With HSE06, we obtain for Ag at the Al position (Ag$_\text{Al}$) in AlN (charge 0, spin 1, about C1 symmetry, nucleus: Al with 4 N at 1.88 to 1.90 Å, 4.59 Å from the atom with the most spin) (remark: the isotropic part lacks core polarization) an isotropic hyperfine parameter a for ²⁷Al of -7.48 MHz and a ²⁷Al dipolar hyperfine coupling b (A$_{∥}$ = a$_{iso}$ + 2b) of 0.35 MHz.

Calculations on a complex of Y at the Al position and Zr at the Al position (Y$_\text{Al}$–Zr$_\text{Al}$) in alpha-Al$_{2}$O$_{3}$ (charge -1, spin 1, about C1 symmetry, nucleus: Al with 6 O at 1.84 to 2.02 Å, 3.55 Å from the atom with the most spin) with PBEsol on HSE06 geometries (remark: the isotropic part lacks core polarization) yield an isotropic hyperfine parameter a for ²⁷Al of 13.1 MHz and a ²⁷Al dipolar hyperfine coupling b (A$_{∥}$ = a$_{iso}$ + 2b) of 0.65 MHz.